Calculated properties

Na2Cu2TeO6 in C2/m, no. 12, Te_Cu^{0}, 33-atom cell | DFT (PBE) (remark: doubtful: the moment doesn't fit the electron count, so bands are partly filled on this k-mesh) | total magnetization of the cell: 0.603 Bohr magnetons | largest local spin magnetic moment μ_spin: 0.503 Bohr magnetons
NbW2S6 in Cm, no. 8 | PBE+D3(BJ) | atomic volume: 17.5 Å³ per atom